r2SCAN gives Al$_{3}$BNP$_{3}$(010) (space group Cm) (7.0-Å-thick slab) a γ$_{surf}$ of 0.62 J m⁻².
HSE06 gives a neutral Zn vacancy in ScZnIn2 (space group Cmcm) (32-atom cell) a mean density of states in a window of roughly ±0.4 eV centred on E$_{F}$ of 0.367 states/eV per atom.